Q: What does rev-vdW-DF2 give for the band of the O-H stretch of weakly hydrogen-bonded OH bonded to Si (the 2nd highest in wavenumber of 3 such; 2 modes per cell) at the reacting site after the step O-H* + HfCp2Cl2 → O-Hf(C5H5)2Cl* + HCl on hydroxylated α-cristobalite SiO₂(101) (single silanols, 4.9 OH/nm²) (computational cell 1.6 nm² in area) (remark: not checked against measurements; the product may have lower forms)?
A: The integrated IR absorption intensity per cell, polarised along the surface normal is 17 km/mol.

Task: estimate the DFT (PBEsol) result for the band of the bend of NH bonded to three Ga (the lower in wavenumber of 2 such; one mode per cell) at the reacting site before the step N-H* + HfCl4 → N-HfCl3* + HCl on GaN(10-10), with one NH2 on each top Ga and one H on each top N (1.0 nm² cell) (remark: not checked against measurements).
Answer: integrated IR absorption intensity per cell, polarised along the surface normal 0.1 km/mol

Task: estimate the DFT (PBEsol) result for the band of the O-H stretch of OH bonded to Ga (one mode per cell) at the reacting site before the step O-H* + O-SiMe2(NMe2)* → (O)2SiMe2* + HNMe2 (earlier: SiMe2(NMe2)2 binds at O-H and loses NMe2 as HNMe2) on amorphous InGaZnO4 with 6.9 OH per nm² (1.2 nm² cell) (remark: not checked against measurements; one small patch, and a learned potential made the glass).
Answer: integrated IR absorption intensity per cell, polarised along the surface normal 1.8 km/mol

Q: What does DFT (PBEsol) give for the band of the torsion of CH3 bonded to Si (mixed with the skeletal bend at OH bonded to two Al; skeletal bend at Al bonded to six O; 4 modes per cell) at the reacting site before the step O-SiMe3* + Al2Me6 → O-Al2Me5* + SiMe4 (earlier: SiMe3(NMe2) binds at O-H and loses NMe2 as HNMe2) on OH-terminated α-Al₂O₃(0001) with 15.3 bridging OH nm⁻² (computational cell 1.4 nm² in area) (remark: not checked against measurements; less sure, as it couples to atoms that were held)?
A: The integrated IR absorption intensity per cell, polarised along the surface normal is 4.7 km/mol.

Task: estimate the rev-vdW-DF2 result for the band of the symmetric N-H stretch of NH2 bonded to Hf (the higher in wavenumber of 2 such; one mode per cell) at the reacting site before the step N-HfCl(NH2)2* + NH3 → N-Hf(NH2)3* + HCl (earlier: HfCl4 binds at N-H and loses Cl as HCl, then NH3 replaces the grafted group's Cl with NH2, releasing HCl (twice)) on β-Si₃N₄(0001) with 6.0 NH₂/nm² and 6.0 NH/nm² (computational cell 1.5 nm² in area) (remark: not checked against measurements).
Answer: integrated IR absorption intensity per cell, polarised along the surface normal 1.7 km/mol

Q: What does r2SCAN+rVV10 give for the band of the antisymmetric Rh-O stretch of O bonded to C and three Rh (mixed with the skeletal bend at Rh bonded to O and 9 Rh; 2 modes per cell) at the reacting site before the step OMe* → O* + CH3* (earlier: OMe is adsorbed alone) on clean Rh(111) (computational cell 1.0 nm² in area) (remark: not checked against measurements)?
A: The integrated IR absorption intensity per cell, polarised along the surface normal is 0.0 km/mol.

Q: What does r2SCAN+rVV10 give for the band of the symmetric Mo-C stretch of CH bonded to two C and Mo (one mode per cell) at the reacting site after the step aniline → NHPh* + H* (aniline dissociates at a bond to H) on clean Mo(110) (computational cell 1.1 nm² in area) (remark: not checked against measurements; the product may have lower forms)?
A: The integrated IR absorption intensity per cell, polarised along the surface normal is 0.6 km/mol.

Q: What does DFT (PBEsol) give for the band of the antisymmetric C-H stretch of CH3 bonded to C (4 modes per cell) at the reacting site after the step ZnEt* → Zn* + Et* (earlier: ZnEt2 dissociates at its bond to Et) on bare Ru(0001) (1.0 nm² cell) (remark: not checked against measurements; the product may have lower forms)?
A: The integrated IR absorption intensity per cell, polarised along the surface normal is 5.5 km/mol.

Task: estimate the DFT (PBEsol) result for the band of the bend of OH bonded to two Ir (2 modes per cell) at the reacting site after the step H2O → OH* + H* (H2O dissociates at a bond to H) on bare Ir(111) (1.0 nm² cell) (remark: not checked against measurements; the product may have lower forms).
Answer: integrated IR absorption intensity per cell, polarised along the surface normal 52 km/mol

Task: estimate the r2SCAN+rVV10 result for the band of the C-C stretch of CH bonded to two C (mixed with the bend of CH bonded to two C; 2 modes per cell) at the reacting site after the step Si-H* + Ir(acac)3 → Si-Ir(acac)2* + Hacac on hydrogen-terminated silicon (100)-(2×1) with one hydrogen atom at each end of every dimer (computational cell 1.2 nm² in area) (remark: not checked against measurements; the product may have lower forms).
Answer: integrated IR absorption intensity per cell, polarised along the surface normal 1.7 km/mol

Q: What does r2SCAN+rVV10 give for the band of the rock of CH3 bonded to Si (the 3rd highest in wavenumber of 3 such; one mode per cell) at the reacting site after the step O-H* + SiMe3(NMe2) → O-SiMe3* + HNMe2 on hydroxylated monoclinic HfO₂(001) (bridging OH density 7.6 nm⁻²) (computational cell 1.1 nm² in area) (remark: not checked against measurements; the product may have lower forms)?
A: The integrated IR absorption intensity per cell, polarised along the surface normal is 0.2 km/mol.

Q: What does r2SCAN+rVV10 give for the band of the symmetric C-H stretch of CH3 bonded to Si (3 modes per cell) at the reacting site after the step SiMe3(NMe2) → SiMe3* + NMe2* on bare GaAs(110) (1.4 nm² cell) (remark: not checked against measurements; the product may have lower forms)?
A: The integrated IR absorption intensity per cell, polarised along the surface normal is 3.4 km/mol.